At the r²SCAN level, NiAs-type MoN (10-11) [P63/mmc] (terminated by a half-occupied layer of Mo, with N beneath) shows a specific surface energy of 2.27 J/m².
According to r²SCAN, Sc2Rh5P2 (001) [P4/mmm] (terminated by a half-occupied layer of Sc, with P beneath) has a specific surface energy of 1.32 J/m².